| crystal | space group | case | theory | remark | defect formation energy [eV] |
|---|---|---|---|---|---|
| tetragonal SnTi8 | I4/mmm | neutral Sn_{Ti} (next to 1 Sn and 11 Ti), 27-atom cell, Ti-rich | DFT-HSE06 | doubtful: it includes the strain energy of another functional's geometry | 0.16 |